Simulation summary

Task: estimate the PET-OMAD-S (machine-learned potential) result for a neutral S-on-Mo antisite defect in MoNbS2Se2 (P-6m2) (24-atom cell, from the pure elements) (remark: doubtful: it includes the strain energy of another functional's geometry).
Answer: formation energy 4.37 eV

Task: estimate the PBEsol result for Al substituting for B (site 1 of 3) in YB4 (P4/mbm) (1 in 32).
Answer: ΔE_sub 5.26 eV

Task: estimate the TM result for Ta2Zr3C5 (100) (C2/m) (14.0 Å film).
Answer: DOS near EF (about ±0.2 eV) 0.411 states/eV per atom

Q: What does AM05 give for a neutral missing Ni atom (site 3 of 4) in Al6CuNi4Pt (P4mm) (24-atom cell, from the pure elements) (remark: doubtful: it includes the strain energy of another functional's geometry)?
A: The formation energy is 1.28 eV.